DFT results

transition-state theory with Eckart tunneling on ωB97M-V//ωB97X-D3(BJ) gives the reaction of TaBr4Cl with HCl to form TaBr3Cl2 and HBr in the gas phase (remark: this method missed its lab check on rates) a log10 per-collision reaction probability (HPL, 100 °C) of -6.7, a log10 per-collision reaction probability (HPL, 200 °C) of -6.1, a log10 per-collision reaction probability (HPL, 300 °C) of -5.7 and a log10 per-collision reaction probability (HPL, 400 °C) of -5.4.
DFT (PBEsol) gives the band of the Si-O stretch of OH bonded to Si (mixed with the motion of the slab's own bonds; bend of OH bonded to Si; one mode per cell) at the reacting site after the step H2O(g) → OH* + H* (at the two atoms of one dimer (bare Si and bare Si)) on clean Si(001)-(2×1) surface (lateral cell size 2.4 nm²) (remark: the product may have lower forms) a harm. freq. of 860 cm⁻¹.
r2SCAN meta-GGA predicts that InAs (space group F-43m) (in biaxial tension in (110), equal strains in the plane, free along its normal) has a strain energy at 0.8% biaxial strain of 1.3 meV/atom, a strain energy at 2% biaxial strain of 7.9 meV/atom, a strain energy at 4% biaxial strain of 30.8 meV/atom, a strain energy at 6% biaxial strain of 67.3 meV/atom, a strain energy at 8% biaxial strain of 115.4 meV/atom and a strain energy at 10% biaxial strain of 173.1 meV/atom.
HISS gives Cl on C's site next to interstitial C in 4H-SiC (space group P63mc) (on the hexagonal site of C, net spin 1 μB at charge 0 and 0 μB at charge -1) (remark: it has rearranged away from the named sites) a ΔQ (0/-1) of 0.87 amu^½ Å and a ΔR_max between charge states 0 and -1 of 0.08 angstrom.
PBE0-D3(BJ)/SMD//B3LYP-D4 predicts that rupture of the Si-N bond of Si(NH2)(OH)2-NH2 (cluster model of silicon nitride) in aqueous solution by the anion HO2⁻ with its O-O bond kept (3 additional explicit water molecules, 1 M etchant, associative pathway, not the lowest path found) (remark: this method missed its lab check; ωB97M-V's Si-N barriers are far below those from measured etch rates) has a free energy of activation ΔG_act (25 °C, max. rise from reactants or any prior minimum) of 37.8 kJ mol⁻¹.
DFT-LDA predicts that rutile-type TiO2 with 1 Nd and 1 Ta substituted on the Ti sublattice per 16-formula-unit cell (single-domain Cm phase, lowest-energy configuration sampled, clamped at its stress-free lattice, 0 K, parent rutile axes ordered a ≤ b) (remark: the same calculation in r2SCAN+rVV10 missed its lab check; the rutile cell is partly reconstructed; the rutile cell can't hold a distortion that may lower it; the cell is polar, so this may be a frozen ferroelectric's response; undoped rutile TiO2 comes out much too soft) has a ⟨ε_s⟩ of 277, a static ε_r (E ∥ a) of 231, a total (electronic + ionic) dielectric constant along b of 231 and a static dielectric tensor component ε_cc of 368.
HSE06 hybrid DFT gives bromine on the oxygen site in YAG (Y3Al5O12) (chemical potentials referenced to the elemental phases) (remark: a lower state may be missing; not checked against measurements) a formation energy ΔE_f with the Fermi level at the center of the bandgap of 5.62 eV, a favoured charge state with the Fermi energy at the middle of the band gap of 1 e, a formation energy (charge +3, Fermi level at VBM) of 0.93 eV, a formation energy (charge +2, Fermi level at VBM) of 1.46 eV, a formation energy (charge +1, Fermi level at VBM) of 2.48 eV and a formation energy (charge 0, Fermi level at VBM) of 8.40 eV.
HSE06 on r2SCAN geometries gives an O atom (bonded to 1 In and 2 Ga; 1.97 Å from the defect) at interstitial H (charge +1; as a hydroxyl; nearest metals Zn at 2.5 Å, Zn at 2.5 Å, Ga at 2.5 Å, In at 2.7 Å and In at 3.2 Å) in amorphous multicomponent oxide with In, Ga and Zn cations in a mole ratio of 2:1:2 (remark: such values missed their lab check; a learned potential made the glass) a ¹⁷O quadrupole coupling C_Q (eQV_zz/h) of 3.84 MHz.